BEEF-vdW run on AuCu2 (Cmcm, no. 63) (remark: doubtful: it includes the strain energy of another functional's geometry) finished: energy of formation = 0.00 eV/atom
BEEF-vdW run on Co2HfSiGe (P4/mmm), 2 + 2 superlattice finished: energy of formation = -0.54 eV/atom
DFT-r2SCAN run on Ti4Mn3Rh (P4/mmm, no. 123) finished: energy of formation = -0.32 eV/atom
vdW-DF run on LaCoGa2Bi (P4/mmm, no. 123) finished: energy of formation = -0.37 eV/atom
LAK run on NiAgIn4 (P4/mbm, no. 127), 2 + 2 superlattice (remark: doubtful: it includes the strain energy of another functional's geometry) finished: energy of formation = 0.01 eV/atom
DFT (LDA) run on ordered Ba0.5Ca0.5Se0.25S0.25Te0.5 (P-1, no. 2), 2 + 2 superlattice (remark: doubtful: it includes the strain energy of another functional's geometry) finished: energy of formation = -2.02 eV/atom
DFT-r2SCAN run on Ta2MoWN2 (P4mm), 1 + 1 superlattice finished: energy of formation = -0.86 eV/atom
DFT-r2SCAN run on NbVMo2B4 (Amm2, no. 38) finished: energy of formation = -0.70 eV/atom
MACE-MPA-0+D3(BJ) (machine-learned potential) run on BaSr2TeSe2 (Cc, no. 9) finished: energy of formation = -1.98 eV/atom
r2SCAN-L run on ordered Mo1.5W1.5Ge (R-3, no. 148), 2 + 2 superlattice (remark: doubtful: it includes the strain energy of another functional's geometry) finished: energy of formation = 0.05 eV/atom
DFT-PBEsol run on CoRhPt4 (Cmme, no. 67), 2 + 2 superlattice finished: energy of formation = -0.05 eV/atom
DFT-r2SCAN run on ScInTe2 (P-6m2, no. 187), 4 + 4 superlattice finished: energy of formation = -0.90 eV/atom
PET-MAD-S 1.6 (machine-learned potential) run on Sc2ZnSe (Cmcm, no. 63) finished: energy of formation = -1.11 eV/atom
DFT-HSE06 run on AgInSeS (R-3m, no. 166), 2 + 2 superlattice finished: energy of formation = -0.45 eV/atom
MACE-MPA-0 (machine-learned potential) run on Zr3Ti3CN2 (P31m), 1 + 1 superlattice finished: energy of formation = -1.03 eV/atom
DFT-HSE06 run on Rb2AgAuC4 (Pmmm, no. 47), 1 + 1 superlattice finished: energy of formation = 0.26 eV/atom